Simulation summary

Calculations on Ba2SnTe3 (C2/c) (at 3 GPa) with PBEsol (remark: doubtful) yield an electron effective mass of 0.47 m_e.